First-principles data

[GGA-PBEsol] Ca3S2Se [No. 187]: lowest ω_opt(Γ) (< 0 if imaginary) = 104.9 1/cm
[GGA-PBE] Sn2CuAu [No. 164]: lowest ω_opt(Γ) (< 0 if imaginary) = 77.16 1/cm